Calculations on an O atom (bonded to 1 In, 1 Ga and 2 Zn; 3.14 Å from the defect) at an O vacancy holding two H (charge +2; as one H on metal and a hydroxyl; the missing O was bonded to 1 In, 1 Ga and 2 Zn; nearest metals Ga at 1.8 Å, Zn at 2.1 Å, In at 2.3 Å, Zn at 2.5 Å and Zn at 3.3 Å) in InGaZnO₄ (amorphous, quench rate = 270 K/ps) with r2SCAN (remark: such values missed their lab check; a learned potential made the glass) yield a quadrupole coupling C_Q of ¹⁷O of 2.05 MHz and a field-gradient asymmetry η of 0.89.